Formula; Symmetry; System; Method; Total magnetic moment per atom [μB/atom]
iron(II) oxide; I4/mmm, #139; on the lattice of FeN; DFT-LDA; 0.00
FeGa2Al6; P-62m; spins 120° spiral; DFT (PBEsol); 0.00
MnMoSe3Te; Pm, #6; -; rev-vdW-DF2; 0.17
NiAlCl6; C2/m; +4.5% biaxial strain in the (100) plane; r²SCAN+rVV10; 0.12